compound, space group, theory, clamped-ion permittivity ε∞ computed with the r2SCAN functional
Ba2SeO5, #107, DFT-r2SCAN, 3.18
P4Se5, #33, DFT-r2SCAN, 6.40
Sr2CaTi3O9, #123, DFT-r2SCAN, 5.62
P4O7Se, #2, DFT-r2SCAN, 3.01
CdAl4As4S, #160, DFT-r2SCAN, 7.67
RbLiPbO3, #11, DFT-r2SCAN, 3.70
Cs2Li3GaO4, Ibam, DFT-r2SCAN, 3.22
xenotime YPO4, #141, DFT-r2SCAN, 3.12
ScAsS4, #2, DFT-r2SCAN, 6.07
C2S7Cl6, #2, DFT-r2SCAN, 3.36
Ag3PSe4, #31, DFT-r2SCAN, 8.44
orthorhombic LaYO3, -, DFT-r2SCAN, 4.25
Ag4Sb2O5, #52, DFT-r2SCAN, 5.86
Li2SrSnSe4, #121, DFT-r2SCAN, 5.39
Ca5Al2Sb6, #55, DFT-r2SCAN, 11.85
Au2SnSeS2, #36, DFT-r2SCAN, 7.21
Mg2ZnAs2, #11, DFT-r2SCAN, 10.36
SiBrCl2, #14, DFT-r2SCAN, 2.71
CdIn2GeN4, I-42m, DFT-r2SCAN, 7.73
SrIn2P2, #194, DFT-r2SCAN, 9.95
Al5Sb3Te3, Pmm2, DFT-r2SCAN, 8.49
monoclinic CsSnCl3, -, DFT-r2SCAN, 3.34
Sr3Sc4O9, #146, DFT-r2SCAN, 4.01
Ag2ZnSiTe4, #82, DFT-r2SCAN, 9.25